DFT results

InGa3Te2Se2 (R3m) by r2SCAN+D3(BJ) → theoretical maximum gap around the Fermi energy 0.591 eV, theoretical E_gap (HOMO-LUMO) 0.591 eV
Ga6AlAs5Sb2 (P1), Si substituting for Sb (next to 3 Al and 1 Ga), 1 in 6 by HSE06 (remark: doubtful: it includes the strain energy of another functional's geometry) → energy of substitution 0.95 eV
MgPt3O6 (Cmmm), Be atom occupying a Mg lattice site (Be_Mg), on 1 of 4 sublattice sites by HSE06 → theoretical maximum gap around the Fermi energy 1.316 eV, theoretical E_gap (HOMO-LUMO) 1.316 eV
HfZrMo4O16 (Pm) by HSE06 → theoretical electronic band gap 4.59 eV
MoCoNi2Si5 (I-4m2), Re atom occupying a Mo lattice site (Re_Mo), on 1 of 5 sublattice sites by r2SCAN → density of electronic states g(E) within roughly 0.4 eV on either side of the Fermi level 0.414 states/eV per atom
MgZn2Te3 (C2221), (110) surface, 11.8 Å film by HLE16 → theoretical minimum direct energy gap 2.600 eV
KRhSe2 (P-3m1) by PET-MAD-S 1.6 (machine-learned potential) → B0 59 GPa
KNa2VSe4, film with its surfaces parallel to the (100) planes, ≈11-Å-thick layer with the outermost Se substituted by S, indices in the ordered crystal's lattice basis by PBEsol → average nearest-neighbour interatomic distance 2.489 Å, distance between the outermost atomic planes 10.01 Å, substituent–host nearest-neighbor distance in the film 2.111 Å
Mn2Fe9Co (P-6m2) by r2SCAN (remark: not the ground state) → unit-cell parameter a 2.574 Å, unit cell dimension c 26.16 Å
lutetium niobate (C2/m), (0 0 1) slab, thickness t = 20.2 Å by r2SCAN → electron affinity χ 4.34 eV
SrMgZnSb2O8 (P3) by optB88-vdW (remark: doubtful: it includes the strain energy of another functional's geometry) → E_form -1.82 eV atom⁻¹
HfTi2C (Cmmm), neutral Hf vacancy, 36-atom cell by PBEsol → density of electronic states g(E) within roughly 0.4 eV on either side of the Fermi level 0.927 states/eV per atom
NaInGe (F-43m), neutral Ge interstitial (Ge_i), 24-atom supercell, referenced to the pure elements by r2SCAN+SOC → formation energy 2.29 eV
V4AuAlC2 (P-6m2), neutral vacancy on the Al sublattice (v_Al), 32-atom supercell, referenced to the pure elements by PBEsol → formation energy 3.10 eV
FePt4Pd (P4/mmm), (110) surface, 7.7 Å film by HSE06 → WF 5.19 eV
WMo2Ge6 (Immm) by optB88-vdW → density of electronic states g(E) within roughly 0.2 eV on either side of the Fermi level 0.242 states/eV per atom